When the (100) surface of SrCa2Zn2 (space group Cmmm) (4.4 Å film) is calculated with r2SCAN+SOC, the vacuum work function is 2.7 eV. We ran PET-OMat-S (machine-learned potential) on neutral H in an interstitial position in CaPt4Ag (space group F-43m) (24-atom cell, from the pure elements) and found that its E_f is 0.1 eV. When the (101) surface of Y2ScIn2 (space group P4/mbm) (7.6 Å film) is calculated with DFT (LDA), the vacuum work function is 3.6 eV. We ran DFT (PBEsol) on a neutral Zr-on-Hf antisite (site 2 of 4) in a sheet of ordered Hf0.8Zr0.2Se1.6Te0.4 (30-atom cell) (remark: doubtful: the cell may not be fully relaxed) and found that its VBM depth below vacuum is 5.1 eV. We ran HISS+SOC on a (010)-oriented film of MgPd3P (about 8 Å thick (on the ordered crystal's own axes), with Hg for the outermost Mg) and found that its computed bandgap energy is 0.0 eV. We ran DFT (PBEsol) on Au3InSbBi (space group P21/m) and found that its ΘD (elastic) is 131.2 K. When the (100) facet of La3Cu (space group Imm2) (9.0 Å film) is calculated with hybrid DFT (HSE06), the vacuum work function is 2.9 eV. We ran BEEF-vdW on the (100) facet of U2Ni2In (space group P4/mbm) (3.7 Å film) (remark: doubtful: it includes the strain energy of another functional's geometry) and found that its γ_surf is 1.6 J m-2.